DySe2 (P4/nmm); r2SCAN; volume: 22.7 Å³ per atom
rhombohedral K3H(CO3) (R-3c); HSE06; calculated band gap: 5.66 eV
monoclinic silicon nitride (C2/m); HSE06; calculated band gap: 4.73 eV [expt.: Si3N4 (amorphous): band gap = 5.0 eV (298 K)]
orthorhombic cobalt antimony sulfide (Pbca); r2SCAN; formation energy: -0.37 eV per atom
CaPbCu6Al8O24 (Pm-3), (100) surface; r2SCAN; surface energy: 1.71 J/m²
orthorhombic Mn2ZnN (Cmcm); r2SCAN; formation energy: -0.39 eV per atom
monoclinic Al2HfO5 (P2/m); HSE06; calculated least direct gap: 5.64 eV
monoclinic Sc8HTe12 (C2), spin-restricted; r²SCAN+rVV10; density: 5.30 g/cm³; cohesive energy: 4.46 eV/atom; states at Fermi level: 0.065 per eV per atom
orthorhombic NaCd2Ta2N5 (Cmc21); r2SCAN; net magnetic moment: 0.00 μB per atom
hexagonal BaAu4Zn6 (P-6m2); r2SCAN; shear modulus: 19 GPa; Young's modulus: 53 GPa
rhombohedral GdCd7Zn8AsTe7Se8 (R3m); r²SCAN+rVV10; density: 5.64 g/cm³; energy above competing phases: 69 meV/atom; cohesive energy: 2.85 eV/atom
orthorhombic CsNdNb2O7 (Pmc21); PBEsol (remark: 4f moments left out); net magnetic moment: 0.00 μB per atom